Simulation summary

Compound, Case, Theory, Remark, Result
decomposition step of surface-bound cyclic CH2CH2CH2CH2CH to cyclic CH2CH2CH2CHCH plus adsorbed H on W(110), -, harmonic transition-state theory on rev-vdW-DF2, this method missed its lab check on barriers, "log10 of the forward rate constant in s⁻¹ (200 °C) 12.1; log10 of the forward rate constant in s⁻¹ (300 °C) 12.3; log10 of the forward rate constant in s⁻¹ (400 °C) 12.4; log10 of the backward rate constant in s⁻¹ (300 °C, per site at unit coverages) 5.0"
amorphous 1:1:4 indium-gallium-zinc oxide, "O atom (bonded to 1 In and 3 Zn; 3.14 Å from the defect) at an O vacancy holding one H (charge +1; as H on metal; the missing O was bonded to 1 In and 3 Zn; nearest metals Zn at 1.9 Å, Zn at 1.9 Å, Zn at 1.9 Å, In at 2.4 Å and Zn at 3.4 Å)", LAK on r2SCAN geometries, such values missed their lab check; a learned potential made the glass, quadrupole coupling C_Q of ¹⁷O 1.95 MHz